First-principles data

crystal & symmetry & case & functional & density of states within about 0.4 eV of the Fermi level [states/eV per atom] \\
\hline
rhombohedral Re3SnS4Te4 & R3m & - & r2SCAN & 0.396 \\
1T-ZrTe2 & P-3m1 & Sn substituting for Zr, 1 in 9 & LDA (VWN) & 0.378 \\